According to DFT-r2SCAN, the triclinic Sr3OsO6 (010) surface [P-1] (terminated by Sr over O) has a vacuum work function of 1.53 eV.